DFT results

formula  system  functional  remark  segregation energy from the film's middle (negative if favorable) [eV per Zr]
vacuum-separated HfO2 (101) slab containing 6 cation planes and constructed from the tetragonal structure (space group P42/nmc)  indexed on a 3.6 × 3.6 × 5.2 Å cell, bare, doped with 1 Zr for Hf per 45 Å² cell, dopants in the second cation layer  PBEsol on r2SCAN+rVV10 geometries  the same calculation in r2SCAN+rVV10 missed its lab check; the doped film is only metastable; the doped film is only metastable with the dopants in the middle  0.007